Simulation summary

1. Cl–Sc pair (neutral atoms, isolated), classical trajectories on the repulsive branch of the lowest potential curve found, at the stated c.m. energy: scalar-relativistic ωB97M-V (remark: not checked against measurements) transport cross section at 100 eV 3.41 Å², transport cross section at 300 eV 1.98 Å², transport cross section at 1000 eV 0.911 Å², transport cross section at 3000 eV 0.399 Å²
2. gas-phase electron-impact dissociative ionization e + CoOF → CoO⁺ + F + 2e: PBE0-D3(BJ)//ωB97X-D3(BJ) (remark: not checked against measurements) Eth (thermochemical, 0 K) 13.60 eV
3. XeF2 on a Si(100)-(2×1) slab whose dimer atoms each carry one H, non-dissociative adsorption, θ = 0.85 nm⁻²: r2SCAN+rVV10 (remark: at best metastable, as a reacted form is lower in r2SCAN+rVV10) minimum nonbonded Xe(ads)···H(surf) distance 3.24 Å, largest change in Xe-F bond length on adsorption 0.004 Å
4. amorphous oxide with a metal composition of In:Ga:Zn = 1:2:1, Ga atom (bonded to 4 O; 3.79 Å from the defect) at interstitial H (charge -1; as H on metal; nearest metals In at 1.8 Å, In at 2.6 Å, In at 3.2 Å, In at 3.4 Å and Ga at 3.4 Å): DFT (r2SCAN) (remark: such values missed their lab check; a learned potential made the glass; usually not the lowest form at this charge; the sign means little, as η is near 1) ⁷¹Ga quadrupolar coupling constant C_Q 6.0 MHz, EFG asymmetry parameter η 0.99
5. gas-phase ligand exchange between CrO2Cl2 and Zn(C2H5)2 to form CrO2(C2H5)Cl and Zn(C2H5)Cl: PBE0-D3(BJ)//ωB97X-D3(BJ) (remark: not checked against measurements; a species has a lower, rearranged form) molar reaction enthalpy ΔrH at T = 298 K -99.7 kJ mol⁻¹
6. O* + HCl* → Cl* + OH* on Ir(111): harmonic transition-state theory on rev-vdW-DF2 (remark: this method missed its lab check on barriers) log10 k_fwd (s⁻¹ per site, unit coverages) at 200 °C 11.0, log10 k_fwd (s⁻¹ per site, unit coverages) at 300 °C 11.1, log10 k_fwd (s⁻¹ per site, unit coverages) at 400 °C 11.1, base-10 logarithm of the per-site reverse rate constant in s⁻¹ at 300 °C and unit coverages 5.4
7. Ni(CH3NC(CH3)NCH2) adsorbed on Ni-terminated δ-Ni2Si(100) (axes b < a < c): r2SCAN+rVV10//rev-vdW-DF2 (remark: the same calculation in rev-vdW-DF2 missed its lab check) E_f (vs. Ni(s), CH4(g), NH3(g), H2(g)) 3.90 eV
8. N on O's site with added F near the interface of amorphous Al2O3 on amorphous InGaZnO4, 6.5 Å into the amorphous InGaZnO4 from interface 1: HISS (remark: one site in one model; includes a wider rearrangement of the stack; its depth differs with its charge; not checked against measurements) energy gain on capture of a free F atom (positive if bound) without change of the charge state +3 3.39 eV, energy gain on capture of a free F atom (positive if bound) without change of the charge state +1 3.37 eV
9. a-SiO2 (4.1 OH/nm²), Hf atom (in C7H11HfN; bonded to N and 5 C, and to 2 O of the surface) of the adsorbed product of the step O-H* + O-Hf(C5H5)(NMe2)2* → (O)2Hf(C5H5)(NMe2)* + HNMe2 (earlier: HfCp(NMe2)3 binds at O-H and loses NMe2 as HNMe2), adsorption density 0.69 nm⁻²: PBEsol ΔSCF on r2SCAN+rVV10 geometries (remark: its lab check passed, but had no case like this; one small patch, and a learned potential made the glass; the surface is metastable, as it has a lower form; its calibration, in a metal, may not carry over; the product may have lower forms; less sure for a transition metal in a compound) hafnium 4f7/2 ionisation energy referred to the adsorbate-free surface's vacuum level after calibration against a single measured line 22.12 eV
10. first intermediate in the aqueous cleavage of the Si-C bond of SiF3-CH3 (a cluster model of a low-k organosilicate) by HF2⁻, 3 further explicit waters, etchant at 1 mol/L, associative path; at this point: adduct: ωB97M-V/SMD//B3LYP-D4 Si–C(leaving group) Wiberg bond index 0.79, IAO charge on the central Si atom 1.95 e, IAO partial charge of the leaving carbon atom -0.94 e
11. interstitial H in non-crystalline Ga-Zn oxide of metal ratio Ga:Zn = 2:1, 168-atom model no. 2, EF = E_CBM, chemical potential from ½H2: hybrid DFT (HSE06) (remark: a learned potential made the glass; not checked against measurements) formation energy at the most stable site in charge state +1 -0.51 eV, formation energy at the most stable site in charge state -1 (hydride only at charge -1) 0.22 eV
12. reaction Mo((CH3)3CN)2(CH3NCH2)(N(CH3)2)* → Mo((CH3)3CN)2(N(CH3)2)* + CH3NCH2* on Mo(110): optB88-vdW//rev-vdW-DF2 (remark: this method puts whole depositions too far uphill) reaction energy at infinite separation of the adsorbed species -0.80 eV
13. polar orthorhombic (Pca21) HfO2 with Al on 12.5% of the cation sites and Ta on 12.5% of the cation sites, stress-free, one quasi-random Hf24Al4Ta4O64 cell, uniform polarization reversal with the polar and spacer layers swapping roles: HSE06 on r2SCAN+rVV10 geometries calculated band gap (at the transition state) 5.43 eV
14. amorphous In-Ga-Zn oxide (In:Ga:Zn = 3:1:2), O atom (bonded to 2 In, 1 Ga and 1 Zn; 2.93 Å from the defect) at an O vacancy (charge +2; the missing O was bonded to 2 In and 1 Zn; nearest metals Zn at 2.0 Å, In at 2.3 Å, In at 2.6 Å, Ga at 3.2 Å and Zn at 3.3 Å): LAK on r2SCAN geometries (remark: such values missed their lab check; a learned potential made the glass; the sign means little, as η is near 1) ¹⁷O quadrupole coupling C_Q (eQV_zz/h) -2.35 MHz
15. β-Ga2O3 (space group C2/m), Li on Ga's site next to interstitial H, in its lowest form at each charge: DD-r2SCAN (remark: not checked against measurements) trace of the relaxation volume tensor for q = +1, EF at the VBM 4.2 Å3, V_rel (q = +1, EF = CBM) 11.4 Å3
16. H_O (one H on an O site) in amorphous In-Ga-Zn oxide with In:Ga:Zn = 5:1:6, mean across sites: DFT (r2SCAN) (remark: a learned potential made the glass; not checked against measurements) energy change per H on filling the vacancy from H2 gas (negative if energy is released), charge state 0 when empty and +1 when filled, EF = EC -0.71 eV, energy change per H on filling the vacancy from H2 gas (negative if energy is released), charge state +2 when empty and +1 when filled, EF = EC -0.02 eV